r2SCAN meta-GGA run on Sr3NiH2O3 (space group No. 127) finished: density = 5.23 g/cc, formation energy ΔE_cp relative to the most competing phases = 45 meV per atom, atomization energy per atom = 4.55 eV per atom
r²SCAN+U run on Ni4Mn5F18 (space group P321) finished: density = 4.35 g/cc, formation energy ΔE_cp relative to the most competing phases = 15 meV per atom
r2SCAN meta-GGA run on YRuSb (yttrium ruthenium antimonide) (space group No. 216) finished: density = 7.51 g/cc, formation energy ΔE_cp relative to the most competing phases = 380 meV per atom, atomization energy per atom = 4.87 eV per atom, total DOS at the Fermi energy = 1.36 per eV per atom
r2SCAN meta-GGA run on NpCoB4 (space group P4/mmm) finished: density = 9.46 g/cc, atomization energy per atom = 6.18 eV per atom, total DOS at the Fermi energy = 0.257 per eV per atom
r2SCAN meta-GGA run on glaserite-type K3YbV2O8 finished: density = 3.85 g/cc, formation energy ΔE_cp relative to the most competing phases = -37 meV per atom, atomization energy per atom = 5.34 eV per atom
r²SCAN+U run on sodium iron trifluoride (space group No. 63) finished: density = 3.85 g/cc, formation energy ΔE_cp relative to the most competing phases = 7 meV per atom
vdW-DF-cx run on LuHO (space group P4/nmm) finished: density = 8.48 g/cc, formation energy ΔE_cp relative to the most competing phases = 141 meV per atom
r2SCAN meta-GGA run on U5As2S3 (space group No. 166) finished: density = 10.26 g/cc, formation energy ΔE_cp relative to the most competing phases = 16 meV per atom, atomization energy per atom = 5.72 eV per atom, total DOS at the Fermi energy = 0.86 per eV per atom
r²SCAN+U run on LiMgZnVO4 (space group No. 76) finished: density = 4.75 g/cc
r2SCAN meta-GGA run on Tc5N3 (technetium nitride) (space group No. 187) finished: density = 10.23 g/cc, formation energy ΔE_cp relative to the most competing phases = 110 meV per atom, atomization energy per atom = 5.80 eV per atom, total DOS at the Fermi energy = 0.65 per eV per atom
r2SCAN meta-GGA run on Na2Mn2OS2 (space group No. 139) finished: density = 3.29 g/cc, formation energy ΔE_cp relative to the most competing phases = 24 meV per atom, atomization energy per atom = 3.91 eV per atom
r²SCAN+U run on iron(II) titanate (space group No. 2) finished: density = 4.74 g/cc, formation energy ΔE_cp relative to the most competing phases = -18 meV per atom [expt.: FeTiO3 (ilmenite, R-3): density = 4.7 g/cm³]
r²SCAN+U run on MgNiO3 (magnesium nickel oxide) (space group No. 148) finished: density = 4.68 g/cc
r²SCAN+rVV10 run on K2ZrAs2Se6 (space group No. 147) finished: density = 4.18 g/cc, formation energy ΔE_cp relative to the most competing phases = -9 meV per atom, atomization energy per atom = 3.70 eV per atom
DFT (PBE) run on H3B7O9 (space group R3) finished: density = 0.74 g/cc, formation energy ΔE_cp relative to the most competing phases = 26 meV per atom, atomization energy per atom = 5.99 eV per atom
r2SCAN meta-GGA run on Cs5H23 (cesium hydride) (space group No. 143) finished: density = 1.88 g/cc, formation energy ΔE_cp relative to the most competing phases = 25 meV per atom, atomization energy per atom = 2.11 eV per atom
r2SCAN meta-GGA run on CdMnS2 (cadmium manganese sulfide) (space group No. 33) finished: density = 4.12 g/cc, formation energy ΔE_cp relative to the most competing phases = 3 meV per atom, atomization energy per atom = 3.51 eV per atom
r2SCAN meta-GGA run on VPO4·H2O (space group No. 15) finished: density = 3.12 g/cc, atomization energy per atom = 5.07 eV per atom
r²SCAN+rVV10 run on MnI2·2H2O (space group No. 71) finished: density = 3.82 g/cc, atomization energy per atom = 3.35 eV per atom
DFT (PBE) run on lutetium hafnate (space group No. 8) finished: density = 9.70 g/cc, formation energy ΔE_cp relative to the most competing phases = 53 meV per atom, atomization energy per atom = 7.36 eV per atom [expt.: Lu2Hf2O7 (defect-fluorite, Fm-3m): density = 9.95 g/cm³]
r²SCAN+U run on Ba3MnTc2O9 (barium manganese technetium oxide) (space group No. 166) finished: density = 6.44 g/cc, formation energy ΔE_cp relative to the most competing phases = 3 meV per atom
r2SCAN meta-GGA run on ZrCo2Be2 (space group I4/mmm) finished: density = 6.45 g/cc, atomization energy per atom = 4.76 eV per atom, total DOS at the Fermi energy = 0.231 per eV per atom
r2SCAN meta-GGA run on K4TiRuO6 (potassium titanium ruthenium oxide) (space group No. 38) finished: density = 3.44 g/cc, atomization energy per atom = 4.62 eV per atom
DFT (PBE) run on In2ZrF6 (indium zirconium fluoride) (space group No. 15) finished: density = 3.38 g/cc, formation energy ΔE_cp relative to the most competing phases = 4 meV per atom, atomization energy per atom = 4.83 eV per atom